First-principles data

MgSeO3 (Pnma), F on O's site, site 8d at 0.18 0.08 0.36 | r²SCAN with HSE06 band edges | free-to-bound emission linewidth at 300 K (electron capture in charge state +1) 0.78 eV
molybdenite (molybdenum disulfide) (P63/mmc), Li interstitial, in the growth limit that most favours this defect | r²SCAN+rVV10 with HSE06 band edges | formation energy (charge +1, Fermi level at VBM) -0.27 eV | formation energy (charge 0, Fermi level at VBM) 1.11 eV
tetragonal Eu-Ag compound Eu3Ag2(310) surface (P4/mbm), Ag-terminated, with 2 Eu beneath | DFT-r2SCAN | azimuthally averaged tensile surface stress 0.3 N/m
trigonal strontium zinc niobate(11-21) surface (P-3m1), terminated by O (out of NbO2), with NbO (out of NbO2) and SrO beneath, from the bulk band edges | DFT-r2SCAN | ionization potential 6.31 eV